## α-AlF3(01-12) at its sixfold site, ligand transfer F* + HCl → Cl* + HF, which hands Cl to a top Al atom (originally bonded to 6 F), 1.92 nm² cell
RPBE//r2SCAN+rVV10 results
remark: not checked against measurements
energy of the most strongly bound state found (relative to the separated reactants): -0.50 eV
reaction energy (from the most strongly bound state found to the separated products): 0.92 eV